| compound | case | method | remark | nuclear quadrupole coupling constant C_Q of ⁶⁷Zn [MHz] |
|---|---|---|---|---|
| InGaZnO₄ in a low-density amorphous state at 4.75 g/cm³ | Zn atom (bonded to 4 O at 1.97 to 2.03 Å), melt-quench model no. 4, without defects | r²SCAN with semicore states | such values missed their lab check; a learned potential made the glass; the sign means little, as η is near 1 | 19.4 |